Calculations on Sc2ZrAs2Se2 (space group C2/m) with r2SCAN+rVV10 yield a ΔE_f of -1.55 eV atom⁻¹.

Calculations on NaBePO₄ (space group #82) with HSE yield a ΔE_f of -2.57 eV atom⁻¹.

Calculations on PtF₂ (space group #71) with r2SCAN+rVV10 yield a ΔE_f of -1.07 eV atom⁻¹.

Calculations on chalcopyrite ZnGeN₂ with HSEsol yield a ΔE_f of -0.35 eV atom⁻¹.

Calculations on LiMnGeF₇ (space group #147) with r2SCAN+rVV10 yield a ΔE_f of -2.89 eV atom⁻¹.

With r²SCAN, we obtain for (H₃O)H₂SO₄(HSO₄)·H₂O (space group #1) a ΔE_f of -1.15 eV atom⁻¹.

Calculations on Li3VS4 (space group P-43m) with GGA-PBE yield a ΔE_f of -1.14 eV atom⁻¹.

With r2SCAN+rVV10, we obtain for Ba₃P₂S₈ (space group #166) a ΔE_f of -1.48 eV atom⁻¹.